ωB97M-V/SMD//B3LYP-D4 run on second TS of HF-promoted hydrolytic Si–Ge bond scission in aqueous Si(GeH₃)(OH)₂-GeH₃ (a molecular model of SiGe), 3 further explicit waters, etchant at 1 mol/L, direct path with no adduct; at this point: 2 H transfers finished: intrinsic atomic orbital partial charge on the central silicon atom = 1.56 e, partial charge on the leaving germanium from intrinsic atomic orbital analysis = -0.18 e
ωB97M-V/SMD//B3LYP-D4 run on second transition state in the aqueous cleavage of the Si-Si bond of SiH-Si across the dimer of a nine-atom cage cut from Si(100) and capped with H (a cluster model of silicon) by HF, 3 further explicit waters, etchant at 1 mol/L, direct path with no adduct; at this point: H transfer finished: intrinsic atomic orbital partial charge on the central silicon atom = 0.72 e, partial charge on the leaving silicon from intrinsic atomic orbital analysis = -0.30 e
ωB97M-V/SMD//B3LYP-D4 run on third transition state in the aqueous cleavage of the Si-Si bond of Si(OH)3-SiH3 (a cluster model of silicon) by water (helped by F⁻), 3 further explicit waters, etchant at 1 mol/L, associative path; at this point: 3 H transfers finished: intrinsic atomic orbital partial charge on the central silicon atom = 1.92 e, partial charge on the leaving silicon from intrinsic atomic orbital analysis = -0.09 e
ωB97M-V/SMD//B3LYP-D4 run on third intermediate in the aqueous cleavage of the Si-Si bond of SiH2F-SiH3 (a cluster model of silicon) by F⁻, 3 further explicit waters, etchant at 1 mol/L, associative path; at this point: with the bond broken and a new group on the center finished: intrinsic atomic orbital partial charge on the central silicon atom = 1.46 e, partial charge on the leaving silicon from intrinsic atomic orbital analysis = -0.28 e, Si-O WBO (newly formed bond) = 0.39
ωB97M-V/SMD//B3LYP-D4 run on transition state 3 in the aqueous-phase Si–Ge scission of the SiGe model cluster SiH₂(OH)-Ge(GeH₃)₃ by HF, 3 further explicit waters, etchant at 1 mol/L, associative path; at this point: H transfer finished: intrinsic atomic orbital partial charge on the central silicon atom = 1.45 e, partial charge on the leaving germanium from intrinsic atomic orbital analysis = -0.32 e
ωB97M-V/SMD//B3LYP-D4 run on third transition state in the aqueous cleavage of the Si-H bond of Si(GeH3)3-H (a cluster model of SiGe) by OH⁻, 3 further explicit waters, etchant at 1 mol/L, associative path; at this point: H transfer finished: intrinsic atomic orbital partial charge on the central silicon atom = 0.67 e, partial charge on the leaving hydrogen from intrinsic atomic orbital analysis = -0.42 e
ωB97M-V/SMD//B3LYP-D4 run on fourth transition state in the aqueous cleavage of the Si-N bond of Si(NH2)2F-NHSiH3 (a cluster model of silicon nitride) by acid hydrolysis with H3O⁺, 4 further explicit waters, etchant at 1 mol/L, associative path; at this point: Si-N breaks finished: intrinsic atomic orbital partial charge on the central silicon atom = 1.94 e, partial charge on the leaving nitrogen from intrinsic atomic orbital analysis = -1.03 e
ωB97M-V/SMD//B3LYP-D4 run on the second transition state in the aqueous cleavage of the Si-Ge bond of SiH(SiH3)2-GeH3 (a cluster model of SiGe) by HF2⁻, 3 further explicit waters, etchant at 1 mol/L, associative path; at this point: Si-Ge breaks and 2 H transfers finished: intrinsic atomic orbital partial charge on the central silicon atom = 0.72 e, partial charge on the leaving germanium from intrinsic atomic orbital analysis = -0.15 e
ωB97M-V/SMD//B3LYP-D4 run on the second intermediate in the aqueous cleavage of the Si-Ge bond of Si(OSiH3)2(GeH3)-GeH3 (a cluster model of SiGe under its native oxide) by HF2⁻, 3 further explicit waters, etchant at 1 mol/L, associative path; at this point: with the bond broken and a new group on the center finished: intrinsic atomic orbital partial charge on the central silicon atom = 1.59 e, partial charge on the leaving germanium from intrinsic atomic orbital analysis = -0.38 e, Si-F WBO (newly formed bond) = 0.61
ωB97M-V/SMD//B3LYP-D4 run on third transition state in the aqueous cleavage of the Si-Si bond of Si(SiH3)2(OH)-SiH3 (a cluster model of silicon) by H2F3⁻, 3 further explicit waters, etchant at 1 mol/L, associative path; at this point: Si-F forms and 5 H transfers finished: intrinsic atomic orbital partial charge on the central silicon atom = 1.10 e, partial charge on the leaving silicon from intrinsic atomic orbital analysis = -0.09 e
ωB97M-V/SMD//B3LYP-D4 run on second intermediate in the aqueous cleavage of the Si-Si bond of SiH-Si at a corner of a ten-atom cage cut from silicon and capped with H, as on a (111) face (a cluster model of silicon) by water, 3 further explicit waters, in pure water, associative path; at this point: with the bond broken and a new group on the center finished: intrinsic atomic orbital partial charge on the central silicon atom = 0.69 e, partial charge on the leaving silicon from intrinsic atomic orbital analysis = -0.26 e, Si-O WBO (newly formed bond) = 0.73
ωB97M-V/SMD//B3LYP-D4 run on the third intermediate in the aqueous cleavage of the Si-C bond of Si(OH)3-CH2SiH3 (a cluster model of SiC or SiCO) by H3PO4, 3 further explicit waters, etchant at 1 mol/L, dissociative path; at this point: with the bond broken and nothing in its place finished: intrinsic atomic orbital partial charge on the central silicon atom = 1.90 e, partial charge on the leaving carbon from intrinsic atomic orbital analysis = -0.89 e
ωB97M-V/SMD//B3LYP-D4 run on second transition state in the aqueous cleavage of the Si-Si bond of Si(GeH3)2(OH)-SiH3 (a cluster model of SiGe) by water, 3 further explicit waters, in pure water, direct path with no adduct; at this point: H transfer finished: intrinsic atomic orbital partial charge on the central silicon atom = 1.13 e, partial charge on the leaving silicon from intrinsic atomic orbital analysis = -0.07 e
ωB97M-V/SMD//B3LYP-D4 run on third transition state in the aqueous cleavage of the Si-Si bond of Si(SiH3)2(OH)-SiH3 (a cluster model of silicon) by HF2⁻, 3 further explicit waters, etchant at 1 mol/L, associative path; at this point: 2 H transfers finished: intrinsic atomic orbital partial charge on the central silicon atom = 1.10 e, partial charge on the leaving silicon from intrinsic atomic orbital analysis = -0.16 e
ωB97M-V/SMD//B3LYP-D4 run on the second intermediate in the aqueous cleavage of the Si-Ge bond of SiH(GeH3)(OH)-GeH3 (a cluster model of SiGe) by OH⁻, 3 further explicit waters, etchant at 1 mol/L, associative path; at this point: with the bond broken and a new group on the center finished: intrinsic atomic orbital partial charge on the central silicon atom = 1.25 e, partial charge on the leaving germanium from intrinsic atomic orbital analysis = -0.37 e
ωB97M-V/SMD//B3LYP-D4 run on second intermediate in the aqueous cleavage of the Si-Si bond of SiH2-SiH2 in the ring SiH2(SiH2)4 (a cluster model of amorphous silicon) by HF2⁻, 3 further explicit waters, etchant at 1 mol/L, associative path; at this point: with the bond broken and a new group on the center finished: intrinsic atomic orbital partial charge on the central silicon atom = 0.89 e, partial charge on the leaving silicon from intrinsic atomic orbital analysis = -0.34 e, Si-F WBO (newly formed bond) = 0.55